Calculated properties

Li₅NiF₈ in Cmmm, #65 was studied in r²SCAN+U, where its electron effective mass equals 4.70 m_0.
Within r²SCAN+U, KNiH9C2O10 in P-1 is found to have an electron effective mass of 15.00 m_0.
Rb₂HfTeO₆ in Fm-3m, #225 was studied in DFT-r2SCAN, where its electron effective mass equals 0.44 m_0.
Rb₂UPu₂S₆ in C2/m, #12 was studied in r²SCAN+rVV10, where its electron effective mass equals 9.90 m_0.
Within r²SCAN+U, CaV(AsO4)2 in C2/m is found to have an electron effective mass of 7.10 m_0.
Within DFT-r2SCAN, CaTa4O11 in P6322 is found to have an electron effective mass of 2.80 m_0.
Within r²SCAN+rVV10, AgPuCl6 in R-3 is found to have an electron effective mass of 27.00 m_0.
Within r²SCAN+U, Fe2(SeO4)3 in P21/c is found to have an electron effective mass of 17.00 m_0.
Within r²SCAN+rVV10, RbKPdSe₂ in Imm2, #44 is found to have an electron effective mass of 0.65 m_0.
Fe2O(PO4) in Pnma was studied in r²SCAN+U, where its electron effective mass equals 39.00 m_0.
Sr6Te5Se in C2/m was studied in r²SCAN+rVV10, where its electron effective mass equals 0.37 m_0.
C20H30Se in C2 was studied in r²SCAN+rVV10, where its electron effective mass equals 2.20 m_0.
K₂MoBr₅Cl in C2, #5 was studied in r²SCAN+U+rVV10, where its electron effective mass equals 1.30 m_0.
barium tetrafluoroborate in R-3m, #166 was studied in DFT-r2SCAN, where its electron effective mass equals 0.61 m_0.
ScSeI in Pmmn, #59 was studied in r²SCAN+rVV10, where its electron effective mass equals 1.60 m_0.
Within DFT-r2SCAN, RaZnO₂ in P3₁21, #152 is found to have an electron effective mass of 0.31 m_0.
Li₆H₅F in C2/m, #12 was studied in DFT-r2SCAN, where its electron effective mass equals 0.55 m_0.
ordered NaBr₀.₂₅Cl₀.₇₅ in Pm-3m, #221 was studied in DFT-r2SCAN, where its electron effective mass equals 0.39 m_0.
RbNaSO4 in P21/m was studied in DFT-r2SCAN, where its electron effective mass equals 0.51 m_0.
Within r²SCAN+rVV10, Cs₂PbO₂ in P-1, #2 is found to have an electron effective mass of 0.79 m_0.
Cu₂CdSnTe₃Se in Cm, #8 was studied in r²SCAN+rVV10, where its electron effective mass equals 0.18 m_0.
Ra₃HgNb₂O₉ in P-3m1, #164 was studied in DFT-r2SCAN, where its electron effective mass equals 1.10 m_0.
Within r²SCAN+rVV10, C₂H₈I₂N₄S₂ in C2/c, #15 is found to have an electron effective mass of 4.70 m_0.
Within r²SCAN+U, BaNi₂F₈ in C2, #5 is found to have an electron effective mass of 3.90 m_0.